PBE+D3(BJ) gives Bi substituting for Se (site 2 of 3) in Nb2W2S5Se3 (P3m1) (1 in 9) a lattice parameter a of 3.246 Å, a c-axis length of 25.12 Å, a ⟨dNN⟩ (dopant site, 3-fold coordination) of 3.037 Å and a relative change in volume per atom of 0.859 %.
r²SCAN predicts that Si₅C₃Ge₂ (I4̄m2) has a formation energy from the elements of 0.2 eV/atom.